Computed values

crystal & symmetry & system & theory & remark & highest zone-center phonon frequency [cm⁻¹] \\
\hline
FeNbV & Imma & biaxially strained by -1.2% in the (010) plane & DFT (r2SCAN) & without LO-TO splitting & 399 \\